{"compound": "orthorhombic Sn6SiGe3", "space_group": "Imm2, #44", "method": "HSE12", "density of states within about 0.2 eV of the Fermi level [states/eV per atom]": 0.020}
{"compound": "Mg2Be2ZnTe5", "space_group": "R3m", "system": "at 2 GPa", "method": "MS2", "density of states within about 0.2 eV of the Fermi level [states/eV per atom]": 0.238}